DFT (r2SCAN) predicts that a Ga atom (neighbours O at 1.86, 1.88, 1.88 and 1.94 Å; nearest metal Ga at 3.04 Å; 3.99 Å from the defect) at an O vacancy holding one H (charge 0; as H on metal; the missing O was bonded to 1 Ga and 3 Zn; nearest metals Zn at 1.4 Å, Ga at 1.8 Å, Ga at 3.2 Å, Zn at 3.4 Å and Ga at 3.6 Å) in amorphous In-Ga-Zn-O (In:Ga:Zn = 1:3:2) (remark: not checked against measurements; a learned potential made the glass; this method's Ga and In couplings were 30 to 70% too small in two measured radicals; the isotropic part lacks core polarization; this form is never the stable one in HSE06) has an isotropic ⁶⁹Ga hyperfine coupling of 50.7 MHz, a principal ⁶⁹Ga hyperfine value (smallest in size) of 48.7 MHz, a principal ⁶⁹Ga hyperfine value (middle in size) of 49.2 MHz and a principal ⁶⁹Ga hyperfine value (largest in size) of 54.0 MHz. HSE06 on r2SCAN geometries gives a Ga atom (neighbours O at 1.83, 1.84, 1.85 and 1.85 Å; nearest metal Ga at 2.85 Å; 4.64 Å from the defect) at an O vacancy (charge +1; the missing O was bonded to 3 Ga; nearest metals Ga at 1.7 Å, Ga at 1.8 Å, Ga at 2.3 Å, Ga at 2.7 Å and Ga at 3.4 Å) in amorphous In-Ga oxide (In:Ga = 1:5) (remark: not checked against measurements; a learned potential made the glass; the structure isn't a minimum in HSE06; this method's Ga and In couplings were 30 to 70% too small in two measured radicals; the isotropic part lacks core polarization; this form is never the stable one in HSE06) an isotropic ⁶⁹Ga hyperfine coupling of 44.4 MHz, a principal ⁶⁹Ga hyperfine value (smallest in size) of 42.2 MHz, a principal ⁶⁹Ga hyperfine value (middle in size) of 42.4 MHz and a principal ⁶⁹Ga hyperfine value (largest in size) of 48.5 MHz. DFT (r2SCAN) predicts that a Ga atom (neighbours O at 1.83, 1.85, 1.88 and 1.89 Å; nearest metal Ga at 3.02 Å; 4.37 Å from the defect) at an O vacancy holding one H (charge 0; as H on metal; the missing O was bonded to 2 Ga and 1 Zn; nearest metals Ga at 1.8 Å, Ga at 2.0 Å, Zn at 2.1 Å, Ga at 2.9 Å and Ga at 3.6 Å) in amorphous In-Ga-Zn-O (In:Ga:Zn = 1:4:1) (remark: not checked against measurements; a learned potential made the glass; it may ionize in a larger cell; this method's Ga and In couplings were 30 to 70% too small in two measured radicals; the isotropic part lacks core polarization; this form is never the stable one in HSE06) has an isotropic ⁶⁹Ga hyperfine coupling of 234 MHz, a principal ⁶⁹Ga hyperfine value (smallest in size) of 230 MHz, a principal ⁶⁹Ga hyperfine value (middle in size) of 230 MHz and a principal ⁶⁹Ga hyperfine value (largest in size) of 242 MHz. HSE06 on r2SCAN geometries gives a Ga atom (neighbours O at 1.83, 1.83 and 1.90 Å; nearest metal Zn at 2.79 Å; 1.55 Å from the defect) with the most spin in its sphere at an O vacancy (charge +1; the missing O was bonded to 1 Ga and 3 Zn; nearest metals Ga at 1.6 Å, Zn at 2.0 Å, Zn at 2.0 Å, Zn at 2.6 Å and Zn at 3.5 Å) in amorphous In-Ga-Zn oxide (In:Ga:Zn = 1:3:6) (remark: not checked against measurements; a learned potential made the glass; this method's Ga and In couplings were 30 to 70% too small in two measured radicals; the isotropic part lacks core polarization; this form is never the stable one in HSE06) an isotropic ⁶⁹Ga hyperfine coupling of 1700 MHz, a principal ⁶⁹Ga hyperfine value (smallest in size) of 1623 MHz, a principal ⁶⁹Ga hyperfine value (middle in size) of 1623 MHz and a principal ⁶⁹Ga hyperfine value (largest in size) of 1853 MHz. HSE06 on r2SCAN geometries gives a Ga atom (neighbours O at 1.89 and 1.92 Å; H at 1.58 Å; nearest metal Ga at 3.03 Å; 1.2 Å from the defect) with the most spin in its sphere at an O vacancy holding one H (charge 0; as H on metal; the missing O was bonded to 2 Ga; nearest metals Ga at 1.2 Å, Ga at 2.2 Å, Ga at 3.2 Å, Ga at 3.5 Å and Ga at 3.5 Å) in amorphous Ga2O3 (remark: not checked against measurements; a learned potential made the glass; this method's Ga and In couplings were 30 to 70% too small in two measured radicals; the isotropic part lacks core polarization; this form is never the stable one in HSE06) an isotropic ⁶⁹Ga hyperfine coupling of 1512 MHz, a principal ⁶⁹Ga hyperfine value (smallest in size) of 1408 MHz, a principal ⁶⁹Ga hyperfine value (middle in size) of 1415 MHz and a principal ⁶⁹Ga hyperfine value (largest in size) of 1713 MHz. LAK on r2SCAN geometries gives a Ga atom (neighbours O at 1.82, 1.87 and 1.88 Å; nearest metal Zn at 2.85 Å; 1.79 Å from the defect) with the most spin in its sphere at an O vacancy (charge +1; the missing O was bonded to 1 Ga and 2 Zn; nearest metals Zn at 1.4 Å, Ga at 1.8 Å, Zn at 3.0 Å, Zn at 3.3 Å and Ga at 3.4 Å) in a-Ga-Zn-O (cation ratio Ga:Zn = 1:2) (remark: not checked against measurements; a learned potential made the glass; the isotropic part lacks core polarization; this form is never the stable one in HSE06) an isotropic ⁶⁹Ga hyperfine coupling of 2006 MHz, a principal ⁶⁹Ga hyperfine value (smallest in size) of 1931 MHz, a principal ⁶⁹Ga hyperfine value (middle in size) of 1931 MHz and a principal ⁶⁹Ga hyperfine value (largest in size) of 2156 MHz. LAK on r2SCAN geometries predicts that a Ga atom (neighbours O at 1.83, 1.83, 1.86 and 1.89 Å; nearest metal Zn at 2.92 Å; 4.07 Å from the defect) at interstitial H (charge 0; as H on metal; nearest metals Zn at 1.8 Å, Zn at 2.7 Å, Ga at 3.0 Å, Ga at 3.3 Å and Ga at 3.3 Å) in amorphous InGaZnO4 (a-InGaZnO4) (remark: a learned potential made the glass; the isotropic part lacks core polarization; this form is never the stable one in HSE06) has an isotropic ⁶⁹Ga hyperfine coupling of 2.0 MHz, a principal ⁶⁹Ga hyperfine value (smallest in size) of -1.4 MHz, a principal ⁶⁹Ga hyperfine value (middle in size) of -2.4 MHz and a principal ⁶⁹Ga hyperfine value (largest in size) of 9.7 MHz. DFT (r2SCAN) gives a Ga atom (neighbours O at 1.88, 1.92, 2.00, 2.01 and 2.02 Å; nearest metal Ga at 2.85 Å; 4.24 Å from the defect) at an O vacancy (charge +1; the missing O was bonded to 3 Ga; nearest metals Ga at 1.6 Å, Ga at 2.7 Å, Ga at 2.8 Å, Ga at 3.1 Å and Ga at 3.4 Å) in a-Ga-Zn-O (cation ratio Ga:Zn = 5:1) (remark: not checked against measurements; a learned potential made the glass; this method's Ga and In couplings were 30 to 70% too small in two measured radicals; the isotropic part lacks core polarization; this form is never the stable one in HSE06) an isotropic ⁶⁹Ga hyperfine coupling of 86.0 MHz, a principal ⁶⁹Ga hyperfine value (smallest in size) of 83.4 MHz, a principal ⁶⁹Ga hyperfine value (middle in size) of 83.5 MHz and a principal ⁶⁹Ga hyperfine value (largest in size) of 91.1 MHz. LAK on r2SCAN geometries gives a Ga atom (neighbours O at 1.83, 1.85 and 1.88 Å; H at 1.60 Å; nearest metal Ga at 3.10 Å; 1.6 Å from the defect) at an O vacancy holding one H (charge 0; as H on metal; the missing O was bonded to 2 In and 2 Ga; nearest metals Ga at 1.9 Å, Ga at 2.1 Å, In at 2.2 Å, In at 2.6 Å and Ga at 3.4 Å) in a-In-Ga-O (cation ratio In:Ga = 2:1) (remark: not checked against measurements; a learned potential made the glass; it may ionize in a larger cell; the isotropic part lacks core polarization; this form is never the stable one in HSE06) an isotropic ⁶⁹Ga hyperfine coupling of 368 MHz, a principal ⁶⁹Ga hyperfine value (smallest in size) of 352 MHz, a principal ⁶⁹Ga hyperfine value (middle in size) of 352 MHz and a principal ⁶⁹Ga hyperfine value (largest in size) of 400 MHz. HSE06 on r2SCAN geometries gives a Ga atom (neighbours O at 1.81, 1.84, 1.87 and 1.89 Å; nearest metal Zn at 2.84 Å; 4.74 Å from the defect) at an O vacancy (charge +1; the missing O was bonded to 1 Ga and 2 Zn; nearest metals Zn at 1.5 Å, Zn at 1.8 Å, Ga at 2.9 Å, Zn at 3.0 Å and Zn at 3.5 Å) in a-Ga-Zn-O (cation ratio Ga:Zn = 1:5) (remark: not checked against measurements; a learned potential made the glass; it may ionize in a larger cell; this method's Ga and In couplings were 30 to 70% too small in two measured radicals; the isotropic part lacks core polarization; this form is never the stable one in HSE06) an isotropic ⁶⁹Ga hyperfine coupling of 70.1 MHz, a principal ⁶⁹Ga hyperfine value (smallest in size) of 67.8 MHz, a principal ⁶⁹Ga hyperfine value (middle in size) of 67.8 MHz and a principal ⁶⁹Ga hyperfine value (largest in size) of 74.8 MHz. DFT (r2SCAN) gives a Ga atom (neighbours O at 1.80, 1.86 and 1.88 Å; H at 1.61 Å; nearest metal In at 3.02 Å; 1.61 Å from the defect) at an O vacancy holding one H (charge 0; as H on metal; the missing O was bonded to 1 In and 2 Ga; nearest metals Ga at 1.9 Å, In at 2.6 Å, Ga at 2.7 Å, In at 3.0 Å and In at 3.6 Å) in amorphous In-Ga-Zn-O (In:Ga:Zn = 1:2:1) (remark: not checked against measurements; a learned potential made the glass; this method's Ga and In couplings were 30 to 70% too small in two measured radicals; the isotropic part lacks core polarization; this form is never the stable one in HSE06) an isotropic ⁶⁹Ga hyperfine coupling of 239 MHz, a principal ⁶⁹Ga hyperfine value (smallest in size) of 229 MHz, a principal ⁶⁹Ga hyperfine value (middle in size) of 230 MHz and a principal ⁶⁹Ga hyperfine value (largest in size) of 259 MHz. HSE06 on r2SCAN geometries predicts that a Ga atom (neighbours O at 1.86, 1.87 and 1.93 Å; nearest metal Ga at 3.04 Å; 1.7 Å from the defect) with the most spin in its sphere at an O vacancy (charge +1; the missing O was bonded to 1 In and 2 Ga; nearest metals Ga at 1.7 Å, In at 2.1 Å, Ga at 2.6 Å, Ga at 2.6 Å and Ga at 3.4 Å) in amorphous In-Ga-Zn-O (In:Ga:Zn = 2:3:1) (remark: not checked against measurements; a learned potential made the glass; this method's Ga and In couplings were 30 to 70% too small in two measured radicals; the isotropic part lacks core polarization; this form is never the stable one in HSE06) has an isotropic ⁶⁹Ga hyperfine coupling of 2575 MHz, a principal ⁶⁹Ga hyperfine value (smallest in size) of 2501 MHz, a principal ⁶⁹Ga hyperfine value (middle in size) of 2504 MHz and a principal ⁶⁹Ga hyperfine value (largest in size) of 2719 MHz. HSE06 on r2SCAN geometries predicts that a Ga atom (neighbours O at 1.85, 1.88 and 1.89 Å; nearest metal Ga at 3.04 Å; 1.84 Å from the defect) with the most spin in its sphere at an O vacancy holding one H (charge 0; as H on metal; the missing O was bonded to 2 Ga and 1 Zn; nearest metals Ga at 1.8 Å, Ga at 2.1 Å, Zn at 2.4 Å, Ga at 3.6 Å and Ga at 3.6 Å) in a-Ga-Zn-O (cation ratio Ga:Zn = 2:1) (remark: not checked against measurements; a learned potential made the glass; it may ionize in a larger cell; this method's Ga and In couplings were 30 to 70% too small in two measured radicals; the isotropic part lacks core polarization; this form is never the stable one in HSE06) has an isotropic ⁶⁹Ga hyperfine coupling of 3865 MHz, a principal ⁶⁹Ga hyperfine value (smallest in size) of 3790 MHz, a principal ⁶⁹Ga hyperfine value (middle in size) of 3791 MHz and a principal ⁶⁹Ga hyperfine value (largest in size) of 4014 MHz. DFT (r2SCAN) predicts that a Ga atom (neighbours O at 1.86, 1.92 and 1.93 Å; nearest metal Zn at 2.87 Å; 1.84 Å from the defect) with the most spin in its sphere at an O vacancy holding one H (charge 0; as H on metal; the missing O was bonded to 2 Ga and 2 Zn; nearest metals Ga at 1.8 Å, Ga at 1.8 Å, Zn at 2.3 Å, Zn at 2.3 Å and Zn at 3.5 Å) in a-Ga-Zn-O (cation ratio Ga:Zn = 1:1) (remark: not checked against measurements; a learned potential made the glass; this method's Ga and In couplings were 30 to 70% too small in two measured radicals; the isotropic part lacks core polarization; this form is never the stable one in HSE06) has an isotropic ⁶⁹Ga hyperfine coupling of 2957 MHz, a principal ⁶⁹Ga hyperfine value (smallest in size) of 2891 MHz, a principal ⁶⁹Ga hyperfine value (middle in size) of 2894 MHz and a principal ⁶⁹Ga hyperfine value (largest in size) of 3085 MHz. LAK on r2SCAN geometries predicts that a Ga atom (neighbours O at 1.83, 1.90, 2.01, 2.03 and 2.07 Å; nearest metal Ga at 2.98 Å; 2.09 Å from the defect) at an O vacancy (charge +1; the missing O was bonded to 1 In and 3 Ga; nearest metals Ga at 2.1 Å, In at 2.1 Å, Ga at 2.2 Å, Ga at 2.4 Å and Ga at 3.2 Å) in a-In-Ga-O (cation ratio In:Ga = 1:2) (remark: not checked against measurements; a learned potential made the glass; it may ionize in a larger cell; the isotropic part lacks core polarization; this form is never the stable one in HSE06) has an isotropic ⁶⁹Ga hyperfine coupling of 128 MHz, a principal ⁶⁹Ga hyperfine value (smallest in size) of 123 MHz, a principal ⁶⁹Ga hyperfine value (middle in size) of 123 MHz and a principal ⁶⁹Ga hyperfine value (largest in size) of 138 MHz. HSE06 on r2SCAN geometries gives a Ga atom (neighbours O at 1.83, 1.85 and 1.86 Å; H at 1.63 Å; nearest metal Ga at 3.02 Å; 1.63 Å from the defect) at an O vacancy holding two H (charge +1; as two H on metals; the missing O was bonded to 1 Ga and 2 Zn; nearest metals Ga at 1.9 Å, Zn at 2.0 Å, Zn at 2.2 Å, Zn at 3.2 Å and Ga at 3.3 Å) in amorphous In-Ga-Zn-O (In:Ga:Zn = 1:1:2) (remark: a learned potential made the glass; the structure isn't a minimum in HSE06; this method's Ga and In couplings were 30 to 70% too small in two measured radicals; the isotropic part lacks core polarization; this form is never the stable one in HSE06) an isotropic ⁶⁹Ga hyperfine coupling of 34.2 MHz, a principal ⁶⁹Ga hyperfine value (smallest in size) of 28.7 MHz, a principal ⁶⁹Ga hyperfine value (middle in size) of 29.2 MHz and a principal ⁶⁹Ga hyperfine value (largest in size) of 44.6 MHz.